Computed values

Zn2GeSiAs4 (I-4) by r2SCAN => lowest optical phonon frequency at Γ (imaginary shown as negative) 77.94 cm^-1, mean phonon thermal conductivity κph at a temperature of 300 K 19.29 W/mK, κL perpendicular to c at 300 K 19.40 W/mK, lattice contribution to the c-axis thermal conductivity at 300 K 19.07 W/mK, average lattice thermal conductivity of the isotopically pure crystal at 300 K 19.98 W/mK